Computed values

Am$_{2}$Zr$_{2}$O$_{7}$ (Fd$\bar{3}$m) | r²SCAN | nearest-neighbour bond length d(Zr–O) 2.09 Å | nearest-neighbour bond length d(Am–O) 2.31 Å